Simulation summary

Formula; Symmetry; Theory; Remark; E_f [eV atom⁻¹]
Y2Sc3N5; C2/m, No. 12; WC; doubtful: it includes the strain energy of another functional's geometry; -2.0